Simulation summary

* adsorbate-free α-Al2O3(0001), band of the antisymmetric deformation of CH3 bonded to N (mixed with the antisymmetric deformation of CH3 bonded to Si; 4 modes per cell) at the reacting site after the step SiMe3(NMe2) → SiMe3* + NMe2*, 1.4 nm² per periodic cell: PBEsol (remark: not checked against measurements; the product may have lower forms) IR intensity per cell with the field normal to the surface 11 km/mol
* clean Si0.25Ge0.75(001)-2×1, band of the Si-Si stretch of SiH bonded to two Cl and Si (mixed with the motion of the slab's own bonds; symmetric Si-Cl stretch of Cl bonded to Si; one mode per cell) at the reacting site after the step SiH2Cl2(g) → SiHCl2* + H* (at the two atoms of one dimer (bare Si and bare Si)), 2.5 nm² per periodic cell: r2SCAN+rVV10 (remark: not checked against measurements; this method's intensities are noisy on Si and Ge, and weak ones by twofold or more; the product may have lower forms) IR intensity per cell with the field normal to the surface 5.3 km/mol
* α-cristobalite SiO2(101) with 4.9 single silanols per nm², band of the twist of SiH2 bonded to I and O (mixed with the rock of SiH2 bonded to I and O; one mode per cell) at the reacting site before the step O-SiH2I* + H2O → O-SiH2(OH)* + HI (earlier: SiH2I2 binds at O-H and loses I as HI), 1.6 nm² cell: r2SCAN+rVV10 (remark: not checked against measurements) IR intensity per cell with the field normal to the surface 7.1 km/mol
* Si0.5Ge0.5(100)-(2×1):H (one H bonded to each dimer atom), band of the bend of GeH bonded to Ge and two Si (2 modes per cell) at the reacting site before the step Si-H* + HfCl4 → Si-HfCl3* + HCl, 1.2 nm² per periodic cell: PBEsol (remark: not checked against measurements; one random arrangement of the alloy; rough, from few k-points) IR intensity per cell summed over both in-plane directions 770 km/mol
* clean Si(001)-(2×1) surface, band of the symmetric Si-H stretch of SiH3 bonded to Sn (one mode per cell) at the reacting site after the step SiH4(g) → SiH3* + H* (at the two atoms of one dimer (bare Si and bare Sn)), 2.4 nm² per periodic cell: PBEsol (remark: not checked against measurements; the product may have lower forms; rough, from few k-points) IR intensity per cell summed over both in-plane directions 70 km/mol
* bare Ru(0001), band of the skeletal bend at B bonded to two F and Ru (mixed with the skeletal bend at Ru bonded to B and 9 Ru; the lower in wavenumber of 2 such; one mode per cell) at the reacting site before the step F* + BF2* → BF3 (earlier: BF3 dissociates at its bond to F), 1.0 nm² cell: PBEsol (remark: not checked against measurements) IR intensity per cell with the field normal to the surface 0.0 km/mol
* hydroxylated (0001) face of La2O3 in the hexagonal phase with an areal density of 10.0 OH per nm², band of the bend of OH bonded to two La (mixed with the bend of OH bonded to three La; the lower in wavenumber of 2 such; one mode per cell), 1.2 nm² per periodic cell: rev-vdW-DF2 (remark: not checked against measurements; one of several forms of this termination) IR intensity per cell with the field normal to the surface 7.8 km/mol
* amorphous Si3N4 with 4.3 NH2 and 4.3 NH per nm², band of the bend of NH bonded to two Si (the 2nd highest in wavenumber of 3 such; 3 modes per cell), 1.2 nm² cell: PBEsol (remark: not checked against measurements; one small patch, and a learned potential made the glass; rough, from few k-points) IR intensity per cell summed over both in-plane directions 1300 km/mol
* AlN(10-10), with one NH2 on each top Al and one H on each top N, band of the antisymmetric C-H stretch of CH3 bonded to C (6 modes per cell) at the reacting site after the step N-H* + Hf(NEtMe)4 → N-Hf(NEtMe)3* + HNEtMe, 0.9 nm² cell: PBEsol (remark: not checked against measurements; the product may have lower forms; rough, from few k-points) IR intensity per cell summed over both in-plane directions 160 km/mol
* clean AlAs(110), band of the umbrella of CH3 bonded to C (3 modes per cell) at the reacting site after the step AsH2C(CH3)3(g) → AsHC(CH3)3* + H* (at two bonded surface atoms (bare Al and bare As)), 1.4 nm² per periodic cell: r2SCAN+rVV10 (remark: not checked against measurements; the product may have lower forms) IR intensity per cell with the field normal to the surface 3.1 km/mol
* H-saturated Ge(100)-2×1 (two H per dimer, one on each Ge), band of the symmetric Mo-O stretch of O bonded to Mo (one mode per cell) at the reacting site after the step Ge-H* + MoO2Cl2 → Ge-MoO2Cl* + HCl, 1.3 nm² per periodic cell: rev-vdW-DF2 (remark: not checked against measurements; the product may have lower forms) IR intensity per cell with the field normal to the surface 58 km/mol
* H-covered 3C-SiC(001)-2×1, band of the Si-H stretch of SiH bonded to two C and Si (one mode per cell) at the reacting site after the step CH3(g) + H* → CH4(g) (at a surface Si atom), 1.5 nm² per periodic cell: rev-vdW-DF2 (remark: not checked against measurements; the product may have lower forms) IR intensity per cell with the field normal to the surface 11 km/mol